First-principles data

Hf2GaC (R-3m) was studied in DFT-PBEsol, where its lowest optical-branch frequency at the BZ center (negative for an imaginary mode) equals 117.9 cm-1.
Within r2SCAN+rVV10, Ba2CuO3 (Immm) is found to have a density of states within about 0.2 eV of the Fermi energy of 0.113 states/eV per atom.